First-principles data

F/SiO2(0001) (α-quartz, F coverage 9.7 nm⁻²), etch step (*O)2SiF2 + CF4(g) → (*O)SiF3 + *OCF3 (CF4 breaking the Si-O back bond), simulation box with 1.44 nm² in-plane area; r2SCAN+rVV10 (remark: charges from the smooth valence density); total Bader charge of the atoms that came from the gas (at the transition state) -0.05 e; total Bader charge of the atoms that came from the gas (with the products adsorbed) -0.26 e